Calculated properties

Crystal	Space group	Case	Method	Remark	Result	measured
tetragonal CsAgSn3	I4mm	-	r2SCAN+rVV10	-	magnetic moment 0.00 μB/atom	-
trigonal ZrTeS	P-3m1	temperature: 300	Boltzmann equation in r2SCAN+rVV10	-	mean width of the phonons, as a share of their frequency, in r2SCAN with dispersion forces at 300 K 2.8 %; share of the lattice thermal conductivity that is tunnelling between modes at 300 K by the Boltzmann equation in r2SCAN 1.10 %	-
ZnZr4N3	P63/mmc	-	r2SCAN	-	volume 14.1 Å³/atom	-
Sr3MnTi2O9	P-3m1	-	HSE06	without scattering by spins	lattice thermal conductivity along a at 300 K by the Boltzmann equation in HSE06 7.37 W/(m K); lattice thermal conductivity along b at 300 K by the Boltzmann equation in HSE06 7.37 W/(m K); lattice thermal conductivity along c at 300 K by the Boltzmann equation in HSE06 7.39 W/(m K); mean lattice thermal conductivity with one isotope of each element at 300 K by the Boltzmann equation in HSE06 7.39 W/(m K); lattice thermal conductivity in its best direction at 300 K by the Boltzmann equation in HSE06 7.39 W/(m K)	-
cubic Ba2NiWO6	Fm-3m	-	r2SCAN, quasi-harmonic to first order	-	mean linear thermal expansion at 300 K by r2SCAN 10.4 10⁻⁶/K; mean linear thermal expansion from 300 to 1000 K by r2SCAN 11.6 10⁻⁶/K; mean Grüneisen parameter at 300 K by r2SCAN 1.75; thermal pressure coefficient at 300 K by r2SCAN 4.43 MPa/K	-
MoSb2O6	P-1	(1-10) surface	r2SCAN+rVV10	-	surface energy 0.45 J/m2	-
Ac3SnSe2	P-3m1	(01-11) surface	r2SCAN+rVV10	-	work function 3.12 eV	-
Ba2AgTeO6	I4/m	-	r2SCAN	-	formation energy -1.90 eV/atom	-
orthorhombic ScIrGe(101) surface	Pnma	-	r2SCAN	-	work function 3.55 eV	-
rhombohedral Ge3Te4	R-3m	-	r2SCAN+rVV10	without scattering by electrons; metallic, and in good metals electrons carry most of the heat; the lattice part leaves out scattering by electrons, so may be too high	electronic thermal conductivity by Wiedemann Franz at 300 K (r2SCAN) 10.00 W/(m K); lattice thermal conductivity along c at 300 K by the Boltzmann equation in r2SCAN 0.57 W/(m K)	-
In2S3	R-3c	-	r2SCAN	-	density 4.85 g/cm³; energy above competing phases 21 meV/atom; cohesive energy 3.48 eV/atom	In2S3 (I41/amd): cohesive energy 3.45 eV per atom (heats of formation); In2S3 (β, I41/amd): density 4.63 g/cm³ (300 K)
SnV4O12	C2	-	HSE06	-	computed band gap 4.24 eV	-
La2MgTiO6	P21/c	-	r2SCAN+rVV10	-	shear modulus 93 GPa; Young's modulus 234 GPa	-
HfMnAs	Pnma	-	r2SCAN	-	magnetic moment 0.00 μB/atom	-
Mn3Ru13	Amm2	-	r2SCAN	-	largest atomic moment 3.43 μB; magnetisation 0.08 T; size of the spin polarisation at Fermi level 0.00 %; lead of parallel spins over the best other order -138 meV per magnetic atom	-
orthorhombic RuVO4	Cmmm	-	r2SCAN	-	bulk modulus 254 GPa	-